Computed values

Q: What does r²SCAN give for a Hf-for-Ca substitution in alpha-calcium fluoride?
A: The distance from the Hf atom to its nearest neighbour, F (charge -1) is 2.13 Å, the displacement of the Hf atom from the lattice site (charge -1) is 0.44 Å, the distance from the Hf atom to its nearest neighbour, F (charge -2) is 2.26 Å and the displacement of the Hf atom from the lattice site (charge -2) is 0.43 Å.